{"formula": "MnV2O6", "sg": "C2/m", "case": "at 16 GPa", "xc": "PBE+U", "net magnetization [Bohr magnetons per atom]": 0.56}
{"formula": "ScCo4Al8", "sg": "I4/mmm", "case": "-0.8% biaxial strain in the (110) plane", "xc": "PET-OMat-S (machine-learned potential)", "E(ε) − E(0) [meV per atom]": 1.455, "average of the two in-plane principal stresses (tension taken as positive) [GPa]": -2.114}
{"formula": "Ta2NbCN2", "sg": "P3m1", "xc": "GGA-PBE", "V/N [Å³ per atom]": 11.1}
{"formula": "rhombohedral perovskite LaCoO3", "xc": "HSEsol", "largest local spin magnetic moment μ_spin [Bohr magnetons]": 1.991}
{"formula": "SnGeSe2", "case": "freestanding sheet, +2% uniaxial strain along a shortest lattice vector", "xc": "GGA-PBE", "cell length a [Å]": 4.190, "b [Å]": 4.352, "nearest-neighbor distance averaged over all atoms [Å]": 2.627, "distance between the outermost atomic planes [Å]": 2.690, "shortest Ge–neighbor distance in the first coordination shell [Å]": 2.543, "maximum first-shell bond length around germanium [Å]": 2.711}
{"formula": "GeC3O8", "sg": "C2", "xc": "mBJ", "CBM effective mass [m_0]": 1.06}
{"formula": "In4ClI3", "sg": "P3m1", "xc": "PBE+D3(BJ)", "density ρ [g/cc]": 4.918, "nearest-neighbor distance averaged over all atoms [Å]": 3.064, "cell length a [Å]": 4.259, "c-axis length [Å]": 18.82, "mean In-site bond distance (CN = 7) [Å]": 3.430}
{"formula": "Zr3TiN2", "sg": "Pm", "xc": "PET-MAD-S 1.6 (machine-learned potential)", "Hill shear modulus [GPa]": 84.60, "polycrystalline Young's modulus (Hill) [GPa]": 216.1, "Poisson's ratio (Voigt–Reuss–Hill average)": 0.278, "longitudinal sound velocity vl (polycrystalline) [km/s]": 6.554, "shear sound speed (polycrystalline) [km/s]": 3.637, "ΘD (elastic) [K]": 487.7}
{"formula": "Nb2CN", "sg": "P3m1", "xc": "PET-OMat-S (machine-learned potential)", "V/N [Å³ per atom]": 14.0}
{"formula": "Mg3ZnO4", "sg": "C2/m", "xc": "HSE", "calculated minimum direct energy gap [eV]": 5.565}
{"formula": "AlCu", "sg": "P-6m2", "case": "-1% uniaxial strain along [1-100]", "xc": "GGA-PBEsol", "cell length a [Å]": 2.743, "c-axis length [Å]": 4.049, "density ρ [g/cc]": 5.650, "nearest-neighbor distance averaged over all atoms [Å]": 2.570, "shortest Al–neighbor distance in the first coordination shell [Å]": 2.570, "maximum first-shell bond length around aluminum [Å]": 2.778, "experiment": "unstrained AlCu (η, C2/m): density = 5.31 g/cm³"}
{"formula": "Al", "xc": "PET-OMAD-S (machine-learned potential)", "longitudinal sound velocity vl (polycrystalline) [km/s]": 6.884, "shear sound speed (polycrystalline) [km/s]": 3.668, "ΘD (elastic) [K]": 482.4, "experiment": "longitudinal speed of sound = 6.26 km/s (293 K, isotropic solid), transverse speed of sound = 3109 m/s (polycrystal), Debye temperature = 394 K (fcc)"}